the reaction 2 WOCl4(g) + 3/2 Si2H6(g) → W(s) + WO2Cl2(g) + 3 SiCl2(g) + 9/2 H2(g) was studied in CCSD(T) with measured sublimation enthalpies, where its 298 K reaction enthalpy equals 0.42 eV.